Computed values

- ordered Cs0.5Rb0.5O [Imm2]: revPBE calculated band gap 2.06 eV
- (11-20)-oriented PdNi surface [P-6m2], film thickness 5.3 Å: r2SCAN vacuum work function 4.59 eV
- In6P3As2Sb [P1]: revTPSS calculated energy separation between the highest filled and lowest empty states 0.000 eV
- 1T-TiSe2 [P-3m1], 2D sheet, 1-layer: vdW-DF vacuum work function 5.35 eV
- ordered Cd0.5Zn0.5Cl2 [C2/m], 2D sheet, number of layers: 2: HSE06@PBE valence band maximum below the vacuum level 8.85 eV
- (100)-oriented TaTe4 surface [P4/mcc], film thickness 13.0 Å: PBEsol vacuum work function 4.80 eV
- (11-20)-oriented CdMgSSe surface [R3m], film thickness 4.2 Å: LDA (remark: doubtful: it includes the strain energy of another functional's geometry) surface energy σ 0.48 J m-2
- Al2In2Sb3N [Cmm2]: TPSS mean atomic volume 26.0 A^3/atom